amorphous Al2O3 with 7.2 OH per nm², tricarbonyl(trimethylenemethane)ruthenium adsorbed, 1.11 nm² cell by transition-state theory on optB88-vdW//r2SCAN+rVV10 (remark: not checked against measurements; one patch of a glass that a learned potential made; the slab has a lower form) -> molecular desorption activation energy from the local Arrhenius slope at 250 °C 0.79 eV, log10 of the rate coefficient for molecular desorption in s⁻¹ at 150 °C 8.0, log10 of the rate coefficient for molecular desorption in s⁻¹ at 250 °C 9.8, log10 of the rate coefficient for molecular desorption in s⁻¹ at 350 °C 11.0, log10 of the rate coefficient for molecular desorption in s⁻¹ at 450 °C 11.9